DFT results

Calculations on an orthorhombic (Pca2_1) Hf0.5Zr0.5O2(001) ferroelectric capacitor with Mo(110) electrodes at zero bias (8-cation-plane ordered alloy film, Mo (bcc) strained to match, abrupt contacts, up-polarized single-domain state, P vs. cubic fluorite, top contact with 1/2 added H per terminal cation) with PBEsol with a finer k-mesh on r2SCAN+rVV10 geometries (remark: not checked against measurements; includes any change in the interface's reconstruction) yield an energy change from the stoichiometric interface (relative to H2 at 0 K, uncorrected) of -0.77 eV per H added. With PBEsol on r2SCAN+rVV10 geometries, we obtain for an orthorhombic (Pca2_1) Hf0.5Zr0.5O2(001) ferroelectric capacitor with W(110) electrodes at zero bias (8 cation layers thick, ordered alloy, bcc W strained to match the film, abrupt interfaces, single domain, polarization relative to cubic fluorite, 1/2 extra H per outermost cation at the top interface, P pointing away from that interface) (remark: not checked against measurements; includes any change in the interface's reconstruction) an energy change from the stoichiometric interface (relative to H2 at 0 K, uncorrected) of -0.48 eV per H added. With PBEsol on r2SCAN+rVV10 geometries, we obtain for a shorted capacitor of wurtzite Al0.67Sc0.33N (0001) between Al(111) electrodes (8 cation planes thick, ordered alloy with zigzag chains of the rarer cation, fcc Al strained to fit the film, abrupt single-domain model, with 1/3 H added for each outermost cation at its top interface, polarized away from the top interface) (remark: not checked against measurements; an electrode reconstructed; an electrode reconstructed in the reference capacitor; includes any change in the interface's reconstruction) an energy change from the stoichiometric interface (relative to H2 at 0 K, uncorrected) of 0.06 eV per H added. With LDA on r2SCAN+rVV10 geometries, we obtain for a shorted capacitor of wurtzite Al0.67Sc0.33N (0001) between Pt(111) electrodes (8 cation planes thick, ordered alloy with zigzag chains of the rarer cation, fcc Pt strained to fit the film, abrupt single-domain model, with 1/3 H added for each outermost cation at its top interface, polarized toward the top interface) (remark: not checked against measurements; includes any change in the interface's reconstruction) an energy change from the stoichiometric interface (relative to H2 at 0 K, uncorrected) of -0.47 eV per H added.